According to r2SCAN+U, monoclinic MnPuO4(OH)2 (No. 8) has a formation energy of -1.8 eV/atom.

According to r2SCAN meta-GGA, AgV4S8 (F-43m) has a formation energy of -1.0 eV/atom.